| formula | space group | case | functional | result | experimental value |
|---|---|---|---|---|---|
| Sc9Al6CN14 | C2/m | - | PBEsol | a-axis length 10.18 Å; lattice parameter b 9.209 Å; c 7.472 Å | - |
| Pt3Al | I4/mcm | substitutional Sn impurity at the Al site, on 1 of 8 sublattice sites | PBE | a-axis length 5.547 Å; c 7.945 Å; mean dopant-site bond length (CN = 12) 2.843 Å; lattice volume change on a per-atom basis 1.368 % | - |
| BiBr3 | C2/m | - | PBE+D3(BJ) | a-axis length 7.141 Å; lattice parameter b 12.37 Å; c 6.832 Å; D_calc 5.259 g/cm3; mean nearest-neighbor separation 2.884 Å; β (conventional cell) 110.1 degrees | BiBr3 (P21/c): density = 5720 kg/m³ (298 K) |
| LaB6 | Pm-3m | substitutional Y impurity at the La site, on 1 of 8 sublattice sites | PBEsol | a-axis length 4.124 Å; mean dopant-site bond length (CN = 24) 3.023 Å; lattice volume change on a per-atom basis -0.462 % | - |